DFT results

La4ZrSb5 (I4/m, tetragonal) by r2SCAN → shear modulus G 35 GPa, Young's modulus (Y) 88 GPa
Sr2AlOsO6 (Fm-3m, cubic) by HSE06 → saturation magnetic polarisation Js 0.00 T
CsHg2I5 (R3) by r²SCAN+rVV10 → ρ_calc 5.60 g/cm^3, E_coh per atom 1.90 eV atom⁻¹
LiMnNiSi (F-43m, cubic) by r2SCAN → ρ_calc 5.31 g/cm^3, formation energy with respect to competing phases 23 meV per atom, E_coh per atom 3.92 eV atom⁻¹, DOS at EF 0.16 per eV per atom
La5Mg (P-62m, hexagonal) by r2SCAN → net spin moment 0.0 μB per atom
thallium selenite (P-3m1, trigonal) by HSE06 → calculated minimum direct band gap 3.39 eV
Rh5B2 (C2/m, monoclinic) by r2SCAN → ρ_calc 10.83 g/cm^3, formation energy with respect to competing phases 40 meV per atom, E_coh per atom 5.88 eV atom⁻¹, DOS at EF 1.07 per eV per atom
VOF (P21/c) by r²SCAN+rVV10 (remark: the magnetic order is undecided) → net spin moment 0.7 μB per atom